Formula	Symmetry	Functional	Cell volume per atom [A^3/atom]
MgNiSi2O6	P21/c	r2SCAN+U	10.3